Calculations on H in an interstitial position adjacent to a N-on-O substitution in HfO₂ (space group Pca2₁) (charge +1, spin 1/2, on the O site with 3 Hf at a mean 2.10 Å, about C1 symmetry, nucleus: H with 1 N at 1.02 Å and 1 Hf at 2.56 Å, part of the defect, 1.02 Å from the atom with the most spin) with hybrid DFT (HSE06) (remark: this charge is never the stable one; the electron may be partly the host's own) yield a ¹H Fermi contact coupling of -32.4 MHz, a ¹H dipolar hyperfine coupling T (A∥ = a_iso + 2T) of 23.5 MHz, a Voronoi atomic spin population ρ of 0.032 electrons, a l = 0 projected spin population in the atom's PAW sphere of -0.008 electrons and a spin-up minus spin-down p occupation in the atom's PAW sphere of 0.006 electrons.
Calculations on La on Zr's site next to interstitial H in ZrSiO4 (space group I41/amd) (charge +1, spin 1/2, about C1 symmetry, nucleus: H with 1 O at 0.99 Å, part of the defect, 5.44 Å from the atom with the most spin) with DD-PBE0 on HSE06 geometries (remark: this charge is never the stable one) yield a ¹H Fermi contact coupling of -0.03 MHz, a ¹H dipolar hyperfine coupling T (A∥ = a_iso + 2T) of 0.46 MHz and a Voronoi atomic spin population ρ of 0.000 electrons.